Simulation summary

formula; symmetry; case; theory; remark; result
Pd₂LiBi; Fm3̄m, cubic; -; DFT-PBEsol; -; volume per atom 16.8 Å³ per atom
MgCdSe₂; R3m, rhombohedral; (112̄0) face, 10.8 Å thin film; DFT-PBEsol; -; calculated direct gap E_g,dir 1.801 eV
CeLaH₄; R3̄m, rhombohedral; -; DFT-PBEsol; -; formation energy -0.59 eV/atom
PbFCl-type BaHCl; -; (100) face, 6.5 Å thin film; DFT-PBE; -; VBM depth below vacuum 4.42 eV
Sr₂TiNbO₆; P4/mmm, tetragonal; -; SevenNet-0 (machine-learned potential); -; volume per atom 13.0 Å³ per atom
HfO₂; -; (100)-oriented film, thickness: approx. 8 Å; HSE06@PBE; -; calculated band gap 5.88 eV
In3PAs2; Imm2; -; DFT-PBE; -; formation energy -0.24 eV/atom
MgCo₆Si₆; P6/mmm, hexagonal; -; DFT-PBEsol; -; volume per atom 11.6 Å³ per atom
VS₂; P3̄m1, trigonal; 2D sheet, 3L; LDA (VWN); -; electronic density of states near the Fermi level (within about 0.2 eV) 0.675 states/eV per atom
CoAg; P63/mmc; -; DFT-PBEsol; -; "electronic density of states near the Fermi level (within about 0.2 eV) 1.172 states/eV per atom; mean Fermi velocity ⟨v_F⟩ 2.962 10⁵ m/s; spin polarisation in the vicinity of the Fermi level -74.67 %; G_Hill 56.48 GPa; Hill Young's modulus E_H 151.3 GPa; elastic constant C11 270.3 GPa"
ScInGa₂O₆; R3, rhombohedral; V_{Sc}⁰ defect, supercell size: 40 atoms, reference: pure elements; DFT (LDA); doubtful: it includes the strain energy of another functional's geometry; formation energy E_f 13.77 eV
mitrofanovite Pt3Te4; R-3m; -; r2SCAN+SOC; -; electronic density of states near the Fermi level (within about 0.4 eV) 0.334 states/eV per atom
wilkmanite (Ni₃Se₄); -; (001) face, 10.5 Å thin film; SevenNet-l3i5 (machine-learned potential); -; γ_surf 0.66 J/m^2
Cd₃SSeTe; Cm, monoclinic; -; SevenNet-l3i5 (machine-learned potential); without LO-TO splitting; ω_max(Γ) 244 cm⁻¹
theta-Al₂Cu; I4/mcm, tetragonal; (101) face, 9.4 Å thin film; optB88-vdW; -; γ_surf 1.10 J/m^2
LiAuO; I4/mmm, tetragonal; (100) face, 4.6 Å thin film; DFT-PBE; -; calculated band gap 0.00 eV
MnBi₂Se₄; P1̄, triclinic; V_{Se}⁰ defect (site 3 of 4), supercell size: 28 atoms, reference: pure elements; DFT-PBE; "not the ground state; doubtful: it includes the strain energy of another functional's geometry"; formation energy E_f 1.66 eV
SnGe₃Si₂N₈; Imm2, orthorhombic; Al_{Si} defect, 1/4 substitution; r2SCAN0; -; calculated energy gap between occupied and unoccupied states 0.000 eV
Cu₂InAl₃; Fmm2, orthorhombic; -; DFT-PBE; -; electronic density of states near the Fermi level (within about 0.2 eV) 0.353 states/eV per atom
PbSnSb₂; R3m, rhombohedral; (112̄0) face, 6.2 Å thin film; DFT (LDA); -; "nearest-neighbor distance averaged over all atoms 2.950 Å; separation of the film's two opposite outermost atomic planes 4.500 Å; closest atom–atom distance 2.883 Å"
Ni₂TiAl; Fm3̄m, cubic; V_{Al}⁰ defect, supercell size: 32 atoms, reference: pure elements; DFT-PBEsol; -; formation energy E_f 3.44 eV
NbTiO₄; I4̄m2, tetragonal; (100) face, 3.9 Å thin film; revPBE; -; E_vac − E_F 3.61 eV
PdNiAu2; P4/mmm; -; RPBE; doubtful: it includes the strain energy of another functional's geometry; formation energy 0.04 eV/atom
HfTi₃O₈; C222, orthorhombic; In_{Ti} defect (site 1 of 2), 1/9 substitution; DFT-PBEsol; -; energy of substitution 7.02 eV